Compound & Symmetry & Case & Method & Result \\
\hline
Ca$_{2}$TaPt$_{3}$Si$_{4}$ & P$\bar{4}$m2 & Va$_{\mathrm{Si}}$ (q = 0) center (site 1 of 3), 40-atom supercell, elemental reference states & PBEsol & formation enthalpy 1.49 eV \\
Ti5Si2N3 & Immm & - & PET-MAD-S 1.6 (machine-learned potential) & highest Γ-point phonon frequency of the simulation cell 633.1 cm^-1 \\
Ga$_{2}$Ge$_{2}$O$_{7}$ & C2/m & Nb$_{\mathrm{Ge}}$ center, 1 of 6 replaced & r2SCAN+D3(BJ) & calculated largest gap near E$_{F}$ 2.901 eV; calculated HOMO-LUMO gap 0.000 eV \\
RuRh$_{2}$Pt$_{6}$ & C2/m & - & PBEsol & density of states N(E) averaged over approximately E$_{F}$ ± 0.2 eV 1.570 states/eV per atom \\